Task: estimate the LDA+U result for a (100) thin film of LaRhPdP$_2$ (lanthanum rhodium palladium phosphide) (thickness t ≈ 8 Å (ordered-cell indices)).
Answer: electron work function 4.31 eV

Q: What does DFT (PBEsol) give for a (100)-oriented surface of Mn-Co-Ga compound Mn$_3$Co$_4$Ga (I4/mmm) (9.9 Å thin film)?
A: The γ$_{surf}$ is 2.67 J/m2.

Task: estimate the hybrid DFT (HSE06) result for neutral $\mathrm{V_{Ga}}$ (next to 1 N) in Ga6 N1 P5 (C222) (24-atom cell, chemical potentials of the pure elements) (remark: doubtful: it includes the strain energy of another functional's geometry).
Answer: formation energy E$_f$ 4.86 eV

Q: What does DFT (r2SCAN) give for a neutral Pd vacancy (site 1 of 3) in Pd5Au2Cu (Pbam) (32-atom cell, from the pure elements)?
A: The formation energy E$_f$ is 1.22 eV.

Q: What does hybrid DFT (HSE06) give for Bi1 O6 Sb1 Sr2 (R3)?
A: The volume per atom is 15.6 A^3/atom.

Task: estimate the hybrid DFT (HSE06) result for the Au-Ag compound Au$_8$Ag (I4/mmm).
Answer: density of states within about 0.2 eV of the Fermi energy 0.242 states/eV per atom

Task: estimate the DFT (r2SCAN) result for neutral $\mathrm{Ti_{Co}}$ (4-fold site) in inverse spinel Co$_2$TiO$_4$ (Imma) (28-atom supercell) (remark: not the ground state).
Answer: max. atomic spin moment m$_s$ 2.551 μ_B

Q: What does DFT (r2SCAN) give for ordered InP$_{0.5}$Sb$_{0.5}$(010) surface (P2$_1$/m) (5.5 Å thin film)?
A: The mean NN distance is 2.792 Å, the extent of the slab's atomic coordinates along the surface normal is 3.557 Å and the minimum distance between any two atoms is 2.677 Å.

Q: What does DFT (PBEsol) give for the (100) surface of Sc2Ti2Sn2O (I4/mmm) (10.3 Å film)?
A: The density of states within about 0.2 eV of the Fermi energy is 1.063 states/eV per atom.

Q: What does hybrid DFT (HSE06) give for $\mathrm{Zr_{Ti}}$ (next to 3 In, 8 Pd and 3 Ti) in Ti-Pd-In compound Ti$_2$Pd$_3$In (P-3m1) (1/12 substitution)?
A: The density of states within about 0.4 eV of the Fermi energy is 0.593 states/eV per atom.

Task: estimate the hybrid DFT (HSE06) result for the (010) surface of Y2Te3 (Fddd) (12.1 Å film).
Answer: mean NN distance 3.012 Å, extent of the slab's atomic coordinates along the surface normal 10.13 Å and minimum distance between any two atoms 2.965 Å

Q: What does r²SCAN-L give for neutral $\mathrm{He_{i}}$ in Pd-Ag-Sn compound Pd$_9$Ag$_2$Sn (P4/mmm) (24-atom cell, chemical potentials of the pure elements) (remark: doubtful: it includes the strain energy of another functional's geometry)?
A: The formation energy E$_f$ is 3.29 eV.

Q: What does hybrid DFT (HSE06) give for $\mathrm{Sn_{In}}$ (site 2 of 3) in As2 In3 P1 (P2$_1$) (1/12 substitution) (remark: doubtful: it includes the strain energy of another functional's geometry)?
A: The substitutional energy is 1.32 eV.

Task: estimate the PET-OMat-S (machine-learned potential) result for Ta$_3$Nb$_2$VC$_6$ (tantalum niobium vanadium carbide) (C2/m) (remark: without LO-TO splitting).
Answer: highest-frequency Γ mode without LO–TO splitting 689 cm-1

Task: estimate the optB88-vdW result for $\mathrm{Pb_{Bi}}$ (9-fold site) in Ba$_{10}$Bi$_4$O$_3$ (barium bismuth oxide) (I4/mmm) (1/8 substitution) (remark: doubtful: it includes the strain energy of another functional's geometry).
Answer: substitutional energy 0.69 eV

Task: estimate the r²SCAN+SOC result for As1 Ca1 H1 Zn1(11-20) surface (R-3m) (6.1 Å thin film) (remark: doubtful: it includes the strain energy of another functional's geometry).
Answer: γ$_{surf}$ 0.75 J/m2

Task: estimate the MACE-MPA-0 (machine-learned potential) result for Ba2SrLu4O9 (R3).
Answer: enthalpy of formation -3.44 eV/atom

Task: estimate the rVV10 result for $\mathrm{Y_{U}}$ in UAs (uranium arsenide) (Fm-3m) (1/16 substitution).
Answer: density of states within about 0.4 eV of the Fermi energy 2.476 states/eV per atom, degree of spin polarisation around E$_F$ 76.92 %, total spin magnetic moment of the cell 37.86 μ_B and max. atomic spin moment m$_s$ 2.160 μ_B

Task: estimate the DFT (r2SCAN) result for ordered LaSe$_{0.5}$S$_{1.5}$ (Pc).
Answer: energy of mixing ΔE$_{mix}$ (reference states: LaSe$_2$ and LaS$_2$, both in space group P21/c) 0.575 meV/atom

Q: What does DFT (PBEsol) give for the Ca-Pd-In compound Ca$_4$PdIn (C2/c)?
A: The lowest zone-center optical phonon frequency (negative if imaginary) is 46.23 cm-1.

Q: What does DFT (r2SCAN) give for $\mathrm{Cd_{Zn}}$ in ordered Mg$_{2.5}$Zn$_{0.5}$Ag (Pbam) (1/4 substitution)?
A: The density of states within about 0.4 eV of the Fermi energy is 0.278 states/eV per atom.

Q: What does DFT (r2SCAN) give for the (100) surface of Ni3Al (Pmmn) (8.1 Å film)?
A: The mean NN distance is 2.441 Å, the extent of the slab's atomic coordinates along the surface normal is 6.109 Å and the minimum distance between any two atoms is 2.423 Å.

Q: What does DFT (LDA) give for a (001)-oriented surface of SnS (tin sulfide) (P4/nmm) (5.7 Å thin film)?
A: The EA is 3.40 eV.
In experiments on SnS (Pnma), the electron affinity is 3.65 eV (single crystal, 300 K, XPS and IPES).

Q: What does DFT (PBEsol) give for a (110) thin film of Ti-W-Zn compound Ti$_3$W$_2$Zn (with a thickness of about 9 Å)?
A: The a is 4.492 Å, the lattice parameter b is 9.193 Å, the mean NN distance is 2.639 Å and the vertical distance between the top and bottom atoms is 6.748 Å.